With r2SCAN+rVV10, we obtain for 2-atom Bi cluster on H-covered Si(100)-(2×1), each dimer atom bearing one H (lowest form found, unreacted with the surface) (remark: this method missed its lab check) an energy released per atom on forming the adsorbed cluster from free gas-phase atoms (positive if exothermic) of 1.27 eV.